DFT results

r²SCAN predicts that Ir at the Σ19 (116)[1-10] symmetric tilt grain boundary in bcc Mo (substituting for Mo 1.6 Å from the boundary plane, one solute atom per 0.61 nm²) (remark: this method missed its lab check) has a solute segregation energy, referenced to a substitutional site in bulk Mo (negative values favour segregation) of -0.78 eV.
r²SCAN gives Zn at the coincidence interface of Mo(110) with N-terminated TiN(111) (substituting on the most compressed Mo site, one solute atom per 0.98 nm², matched at 14:13 surface cells, rotated by 0.8°, TiN strained by 0.2% and -2.7%) (remark: not checked against measurements; an idealized interface, with no sites tried inside the TiN) a solute segregation energy, referenced to a substitutional site in bulk Mo (negative values favour segregation) of 0.57 eV.
r²SCAN gives Ta solute at the CSL-matched Mo(110)‖Ti(0001) interface (substituting on the most compressed Mo site, one solute atom per 1.05 nm², matched at 15:14 surface cells, rotated by 0.4°, Ti strained by 1.4% and -0.6%) (remark: not checked against measurements; an idealized interface, with no sites tried inside the Ti; the partner has distorted) a solute segregation energy, referenced to a substitutional site in bulk Mo (negative values favour segregation) of 0.12 eV.